Formula & Case & Theory & Remark & Result \\
\hline
F substituting for one Si atom in the outermost atomic layer of Si-terminated NiSi2(111) & relaxed F position: off-site & r2SCAN+rVV10 on rescaled rev-vdW-DF2 geometries & the same calculation in rev-vdW-DF2 missed its lab check on pure metals & substitution energy of F for Si (F referenced to gas-phase HF minus ½ H2, Si to solid Si) 1.00 eV; E_seg (vs. equivalent site 4.6 Å deep, negative when this site is preferred) -0.88 eV \\
OH-terminated amorphous SiO2 (4.1 OH nm⁻²) & reaction O-[C4H12NSi]* + HfCpCl3 → O-Hf(C5H5)Cl2* + [C4H12NSi]Cl (HfCpCl3 = trichloro(cyclopentadienyl)hafnium) at a full inhibitor layer of bis(dimethylamino)dimethylsilane (bound by SiMe2(NMe2)2 + H* → SiC4H12N* + C2H7N; 2.1 per nm²), at a gas pressure of 10 Pa, in a 1.45 nm² simulation cell & transition-state theory on ωB97M-V//r2SCAN+rVV10 & not checked against measurements; one patch of a glass that a learned potential made; the slab has a lower form; with estimated vibrations & log10[k(250 °C)/s⁻¹] for the adsorbed precursor state reacting -8.3 \\
bare Cu(111) slab & reaction RuCpEt(CO)2 → Ru(C5H5)(CO)2* + Et* (RuCpEt(CO)2 = dicarbonyl(cyclopentadienyl)(ethyl)ruthenium), at a gas pressure of 10 Pa, in a 0.88 nm² simulation cell & transition-state theory on r2SCAN+rVV10 & this method missed its lab check on sticking probabilities; a lower path may exist; the saddle may be that of another motion; with estimated vibrations & Arrhenius activation energy at 250 °C, relative to the adsorbed state 0.92 eV; base-10 logarithm of the Arrhenius A factor for reaction from the adsorbed precursor state in s⁻¹ at 250 °C 11.6; log10[k(250 °C)/s⁻¹] for the adsorbed precursor state reacting 2.7; log10 of the reverse rate constant in s⁻¹ at 250 °C -5.1; log10 of the fraction of impinging molecules that react at 250 °C -7.0 \\
bare, unpassivated (001) surface of the C54 polymorph of TiSi2 & reacted octafluorocyclobutane (split into F (on Ti), C4F5 (on Ti) and 2 × F (on Si and Ti)), at a coverage of 0.64/nm² & r2SCAN on r2SCAN+rVV10 geometries & the thin slab distorts; the surface is metastable, as it has a lower form; other products may be lower & Φ_(surface+adsorbate) 5.04 eV \\
CH3N adsorbed on Co/Si-terminated CoSi2(110) & - & optB88-vdW//rev-vdW-DF2 & the same calculation in rev-vdW-DF2 missed its lab check & formation energy relative to CH4(g), NH3(g) and H2(g) -0.01 eV \\
zinc blende Al0.83Sc0.17N with La on 12.5% of the cation sites & stress-free, one quasi-random Al34Sc8La6N48 cell & HSE06 on r2SCAN+rVV10 geometries & this method missed its lab check & theoretical energy band gap (counting any defect levels) 3.38 eV \\
dissociative electron attachment to gas-phase RhCl(CO) yielding Cl⁻ and Rh(CO) & - & CCSD(T)//ωB97X-D3(BJ) & not checked against measurements; a ground state's spin is unsure & thermochemical threshold at 0 K -0.25 eV \\
splitting of SiCl2SiCl3* into SiCl3* and SiCl2* on the silicon-terminated (021) face of ZrSi2 (c the shortest axis, b the longest) & - & RPBE//rev-vdW-DF2 & - & E_TS − E_IS, with the adsorbed reactant as initial state 0.83 eV \\
an α-In2Se3-type monolayer of In2Se3 & at +1% biaxial strain, relaxed from a polar start, fourfold metal below and sixfold above & r2SCAN+rVV10 & not checked against measurements & valence-band maximum (VBM) aligned to the vacuum above the slab (at a fraction 0.30 of the Γ→M line) -6.762 eV; zone-center conduction-band minimum (CBM) measured from the upper-surface vacuum level -5.598 eV \\
benzotriazole adsorbed on bare Ru(0001) & coverage 0.99 × 10¹⁴ cm⁻², molecular state & rev-vdW-DF2 & - & shortest N(adsorbate)-Ru(surface) bond length 2.11 Å \\
first intermediate in the aqueous cleavage of the Si-Ge bond of SiH(GeH3)F-GeH3 (a cluster model of SiGe) by water & 3 further explicit waters, in pure water, associative path; at this point: adduct & ωB97M-V/SMD//B3LYP-D4 & - & Wiberg index of the scissile Si–Ge bond to the leaving group 0.93; IAO atomic charge at the Si centre 0.86 e; charge of the departing Ge atom in the intrinsic atomic orbital basis 0.15 e; Wiberg bond order (WBO) of the new silicon–oxygen bond 0.45 \\
NH2⁻ formation from gaseous MgI(NH2) by electron-induced ion-pair dissociation, leaving MgI⁺ & - & CCSD(T)//ωB97X-D3(BJ) & not checked against measurements & thermochemical threshold at 0 K 10.26 eV \\
a free-standing (001) film of 6 cation layers cut from polar orthorhombic (Pca21) HfO2 & polar axis c, with 2 NH3 taken up on each face per 26 Å² cell, faces named by its polarization as cut & PBEsol on r2SCAN+rVV10 geometries & not checked against measurements; the film left that phase as it relaxed, and what it became depends on the search; sensitive to the arrangement of H & ΔE_vac (P+ surface minus P− surface) 0.01 eV \\
hydroxylated MgO(111), with 13.1 bridging OH per nm² & band of the antisymmetric Mo-O stretch of O bonded to Mo (one mode per cell) at the reacting site after the step O-H* + MoO2Cl2 → O-MoO2Cl* + HCl, in-plane cell area of 0.9 nm² & r2SCAN+rVV10 & such values missed their lab check in r2SCAN+rVV10; the product may have lower forms & harm. freq. 951 cm⁻¹; vibrational wavenumber in the harmonic approximation with hydrogen exchanged for deuterium 946 cm⁻¹ \\
Si_Mo in the outermost atomic layer of Mo(111) & - & rev-vdW-DF2 & this method missed its lab check on pure metals & reaction energy ΔE for host + Si(s) → Si-substituted host + Mo(s) -1.63 eV; E_seg (vs. equivalent site 5.2 Å deep, negative when this site is preferred) -1.54 eV \\
a-Al2O3 with F coverage of 7.2 nm⁻² & O atom (bonded to H and C; donating an H bond to F) of intact adsorbed acetylacetone (enol), at a coverage of 0.90/nm² & r2SCAN on r2SCAN+rVV10 geometries & one small patch, and a learned potential made the glass; the surface is metastable, as it has a lower form & ground-state Bader charge of O -1.23 e; O Bader charge (core-hole state, incl. hole charge) -0.93 e; adsorbate's uptake of Bader electrons in response to core ionisation (overstates the charge transfer) 0.09 \\